Calculated properties

formula & case & functional & remark & core-level Al 2p3/2 binding energy (from the vacuum level of the adsorbate-free surface, calibrated to one measured line) [eV] \\
\hline
fluorinated α-Al$_{2}$O$_{3}$(0001) surface with 15.3 bridging F atoms per nm² & surface Al atom (bonded to 2 F and 3 O, and to O of the adsorbate; 0.8 Å below the adsorbate-free surface's top heavy atom; one of 2 alike) beside reacted atomic O (turned into FO (with F from the slab, on Al)), adsorbate coverage of 0.73 per nm² & PBEsol ΔSCF on r2SCAN+rVV10 geometries & its lab check passed, but had no case like this; its calibration, in a metal, may not carry over; other products may be lower & 81.19 \\